Simulation summary

Crystal	Space group	Case	Functional	Remark	Result
the aqueous cleavage of the Si-Ge bond of SiH2(GeH3)-GeH3 (a cluster model of SiGe) by F⁻ with NH4⁺	-	3 further explicit waters, etchant at 1 mol/L, its parts already together, associative path	PBE0-D3(BJ)/SMD//B3LYP-D4	this method missed its lab check; no saddle was found, so a constrained structure stands in for it; in ωB97M-V/SMD it lies below a neighboring minimum, so is no barrier from that side	Gibbs free energy change ΔG on going from the separated reactants to the second TS (Si–Ge scission) at 25 °C 79.9 kJ mol⁻¹
monolayer boron phosphide on a polar monolayer of α-In2Se3-type Ga2S3	-	2×2 on √3×√3 cells, rotated by 30°, the polar layer strained to fit, the polar layer's dipole away from boron phosphide, which lies on its sixfold side	optB86b-vdW	not checked against measurements; rough, as the gap is nearly or fully closed	d_int (distance between the layers' facing atomic planes) 3.520 Å; electrostatic potential offset of the upper vacuum from the lower vacuum -1.052 V
O vacancy near the interface of amorphous Al₂O₃ on single-layer WSe₂	-	in a-Al₂O₃, 2.5 Å from interface 2, site bonded to 3 Al, EF at the monolayer WSe₂ VBM, referenced to molecular O₂	r2SCAN+rVV10	one site in one model; not checked against measurements	formation energy of the +1 charge state 6.56 eV; formation energy of the 0 charge state 6.37 eV
clean (110) surface of tungsten	-	Si atom (bonded to 3 Cl and Si; one of 2 alike) of intact adsorbed Si2Cl6, at a coverage of 0.88/nm²	PBEsol ΔSCF on r2SCAN+rVV10 geometries	its lab check passed, but had no case like this; at best metastable, as a reacted form is lower	Si 2p3/2 binding energy (referenced to the Fermi level, calibrated to one measured line) 102.41 eV
alpha-alumina	R3̄c	Si_{Al}–Zr_{Al}, charge -1, spin 1/2, about C1 symmetry, nucleus: Si with 3 O at 1.74 to 1.76 Å, part of the defect, 2.5 Å from the atom with the most spin	HSE06 hybrid DFT	this charge is never the stable one; the isotropic part lacks core polarization	²⁹Si a_iso 88.4 MHz; anisotropic HF interaction constant b for ²⁹Si (defined by A∥ = a + 2b) -1.50 MHz
Ni3Si	Pm-3m	interstitial P, most stable site, P next to 6 Ni and 2 Si, P taken from PH3 with release of H2	r2SCAN meta-GGA	not checked against measurements; the small cell strains the interstitial, raising its energy	solution energy E_sol excluding zero-point energy 2.96 eV; zero-point-corrected energy of solution ΔE_sol 2.80 eV
Si–N scission reaction between F⁻ and a water-solvated silicon nitride cluster (Si(NH₂)₃-NH₂)	-	microsolvated with 1 extra H2O, 1 mol·L⁻¹ etchant, associative (via adduct)	ωB97M-V/C-PCM//B3LYP-D4	this method missed its lab check; with so few waters the barrier may be far off; ωB97M-V's Si-N barriers are far below those from measured etch rates	Gibbs energy of activation at 25 °C taken as the largest increase from the reactants or any preceding minimum 71.1 kJ mol⁻¹; per-bond log10 TST rate (rate in s⁻¹) for 1 M etchant at T = 25 °C 0.3
single Co adatom on Ta(110) with 0.25 ML Zr substituted into the top layer	-	-	r2SCAN+rVV10	this method missed its lab check on metal adatoms; functionals disagree on its spin; the slab's magnetism may be an artefact; the added element's arrangement is assumed	adsorption energy referenced to the isolated gas-phase atom (negative if bound) -4.789 eV